{"compound": "free-standing (101) slab of tetragonal (P42/nmc) Hf0.5Zr0.5O2 with 6 cation layers", "system": "indexed on a 3.6 × 3.6 × 5.2 Å cell, Hf and Zr in alternate planes, with 2 H2O taken up on each face, doped with 1 La for Hf and 1 interstitial H per 45 Å² cell, dopants in the second cation layer at the face with the higher vacuum level before doping", "method": "LDA on r2SCAN+rVV10 geometries", "remark": "the same calculation in r2SCAN+rVV10 missed its lab check", "segregation energy from the film's middle (negative if favorable) [eV per La]": -0.758}
{"compound": "amorphous In-Ga-Zn oxide (In:Ga:Zn = 4:1:1)", "system": "O atom (bonded to 2 In and 2 Ga at 1.89 to 2.61 Å), defect-free, quenched sample 7", "method": "r2SCAN meta-GGA", "remark": "such values missed their lab check; a learned potential made the glass", "quadrupole coupling C_Q of ¹⁷O [MHz]": 4.58, "field-gradient asymmetry η": 0.56}
{"compound": "the reaction N2H4* → 2 NH2* on Mo(110) precovered with 1.7 C6H6 per nm²", "system": "1.75 nm² cell", "method": "RPBE//rev-vdW-DF2", "remark": "the clean surface's cell may differ in width", "energy of the transition state less that on the clean surface, both relative to the gas [eV]": 0.45}
{"compound": "Ba-substituted polar orthorhombic Hf0.5Zr0.5O2 with Ba on 3.12% of cation sites and 1.56% of the O sites vacant to compensate it", "system": "coherent with the (111) plane of the polar phase at -3% biaxial strain, in its own most stable orientation, one SQS supercell (Zr16Hf15BaO63)", "method": "GGA-PBEsol", "remark": "not checked against measurements", "energy relative to the polar Pca21 film [meV per formula unit]": 0.0}
{"compound": "(0001)-oriented wurtzite-phase ZnO, surface-hydroxylated to 5.6 bridging OH groups/nm²", "system": "surface Zn atom (bonded to 4 O; 1.3 Å below the adsorbate-free surface's top heavy atom; one of 4 alike) beside intact adsorbed HfCp(NMe2)3, surface coverage 0.92 nm⁻²", "method": "PBEsol ΔSCF on r2SCAN+rVV10 geometries", "remark": "its lab check passed, but had no case like this; the slab has an unscreened polarization field; partly dissociated, with a bond stretched by over 18%; the slab's own field lowers the top's lines by roughly 0.2 eV against the substrate's; its calibration, in a metal, may not carry over; a bond of the surface opens; less sure, as electrons probably drifted into a level that the hole pulls down", "core-level Zn 2p3/2 binding energy (from the vacuum level of the adsorbate-free surface, calibrated to one measured line) [eV]": 1024.51}
{"compound": "SiH2I adsorbed on Co/Si-terminated CoSi(100) precovered with 0.6 iPr-dad per nm²", "system": "1.56 nm² cell, iPr-dad: 1,4-diisopropyl-1,4-diazabutadiene", "method": "r2SCAN+rVV10//rev-vdW-DF2", "remark": "the same calculation in rev-vdW-DF2 missed its lab check on clean surfaces; the slab's lower magnetic state isn't used", "formation energy (against SiH4(g), HI(g) and H2(g)) [eV]": -3.17}
{"compound": "reaction of the OH⁻ anion with SiF3–NHCH3 (model compound for SiCN) that cleaves the Si–N linkage in water", "system": "plus 3 explicit H2O, etchant conc. 1 M, proceeding associatively", "method": "PBE0-D3(BJ)/SMD//B3LYP-D4", "remark": "this method missed its lab check; the change with temperature is unreliable; ωB97M-V's Si-N barriers are far below those from measured etch rates", "log10 of the Eyring rate per bond in s⁻¹ (80 °C, 1 mol/L of etchant)": 5.3}
{"compound": "Ar diffusion along the Σ5 (310)[001] symmetric tilt grain boundary in fcc Rh", "method": "r2SCAN meta-GGA", "remark": "this method missed its lab check", "migration barrier of the pair of substitutional Ar and a vacancy on Rh sites (along [001]) [eV]": 2.04, "migration barrier of the pair of substitutional Ar and a vacancy on Rh sites (along [1-30]) [eV]": 2.19, "migration barrier of the Ar interstitial or interstitialcy (along [1-30]) [eV]": 1.66}
{"compound": "α-cristobalite SiO2(101) surface with 4.9 single silanol groups per nm²", "system": "band of the C-H stretch of CH bonded to two O (one mode per cell) at the reacting site after the step O-HfCl3* + HCOOH → O-HfCl2(O2CH)* + HCl (earlier: HfCl4 binds at O-H and loses Cl as HCl), 1.6 nm² surface cell", "method": "r2SCAN+rVV10", "remark": "the product may have lower forms", "mean length of the stretching bonds [Å]": 1.097, "Cartesian force constant between the bond's two atoms (along the bond) [eV/Å²]": 29.4}
{"compound": "Cu (fcc) sigma-3 (112)[1-10] symmetric tilt grain boundary containing Hf", "system": "solute coverage of one atom per 0.63 nm²", "method": "r2SCAN meta-GGA", "remark": "only its sign was checked against measurements", "Rice-Wang change in the work of separation per solute atom (negative if embrittling) (solute at its most stable site on either fracture surface) [eV]": 0.34, "change in the work of separation per area (solute at its most stable site on either fracture surface) [J/m²]": 0.09}
{"compound": "amorphous In-Ga oxide (In:Ga = 1:2)", "system": "O atom (bonded to 3 In and 1 Ga; 3.05 Å from the defect) at an O vacancy holding one H (charge -1; as H on metal; the missing O was bonded to 2 In and 1 Ga; nearest metals In at 1.9 Å, In at 1.9 Å, Ga at 1.9 Å, In at 3.3 Å and Ga at 3.5 Å)", "method": "LAK on r2SCAN geometries", "remark": "such values missed their lab check; a learned potential made the glass; metals trap two of the electrons, and in HSE06 such forms are almost never as stable as charge +1", "quadrupole coupling C_Q of ¹⁷O [MHz]": 2.50}
{"compound": "clean RuO2(110)", "system": "ordered monolayer of the alcohol C8H18O (R-OH → RO* + H*, R = octyl, H* on a surface anion)", "method": "r2SCAN+rVV10 on rev-vdW-DF2 geometries", "remark": "this kind of calculation missed its lab check; r2SCAN+rVV10's magnetism here may be an artefact; at one density or more, protons moved, so the layer isn't quite the equation's product; at one density or more, without spin, though the layer may be magnetic", "packing density with the lowest energy per molecule (out of 2.55, 3.4 and 5.1) [molecules/nm²]": 2.55}